DFT results

(101) surface of α-cristobalite SiO$_2$ with 4.9 Q³ silanols/nm², band of the Si-O stretch of OH bonded to Si (mixed with the bend of OH bonded to Si; motion of the slab's own bonds; the lower in wavenumber of 2 such; 3 modes per cell) at the reacting site after the step O-MoOCl3* + H → O-MoOCl2* + HCl (earlier: MoOCl4 binds at O-H and loses Cl as HCl), cell area 1.6 nm² by r2SCAN+rVV10 (remark: the product may have lower forms) → mean length of the stretching bonds 1.628 Å, Cartesian force constant between the bond's two atoms (along the bond) 26.6 eV/Å², share of the named motion in the band 51 %